| compound | case | theory | minimum Au–S separation [Å] |
|---|---|---|---|
| one Au atom on free-standing monolayer 1H-MoS2 with a 21.8° tilt boundary of pentagons and heptagons, with Mo-Mo bonds | where it lands | r2SCAN+rVV10 | 2.63 |